First-principles data

tetragonal PdNi3 [P4/mmm, #123] by EAM (force field) → softest optical mode frequency at q = 0 (negative if unstable) 113.2 cm⁻¹
orthorhombic BaTiO3 [Amm2, #38] by rigid-ion Morse (force field) (remark: doubtful) → softest optical mode frequency at q = 0 (negative if unstable) 191.5 cm⁻¹
chalcopyrite AgGaSe2 by GGA-PBEsol → softest optical mode frequency at q = 0 (negative if unstable) 24.76 cm⁻¹
rhombohedral AgLiCl2 [R-3m, #166], -1% uniaxial strain along [0001] by GGA-PBEsol → softest optical mode frequency at q = 0 (negative if unstable) 87.18 cm⁻¹
Rb3LiO2 [Pn-3m] by MACE-MPA-0 (machine-learned potential) → softest optical mode frequency at q = 0 (negative if unstable) -221.3 cm⁻¹
NaAuSe [P4/nmm] by GGA-PBE → softest optical mode frequency at q = 0 (negative if unstable) -85.51 cm⁻¹
rhombohedral CuGaPCl [R3m, #160], +4.5% uniaxial strain along [0001] by GGA-PBE → softest optical mode frequency at q = 0 (negative if unstable) 14.16 cm⁻¹
rhombohedral Al8P3As5 [R3m, #160] by GFN1-xTB (tight binding) → softest optical mode frequency at q = 0 (negative if unstable) 32.08 cm⁻¹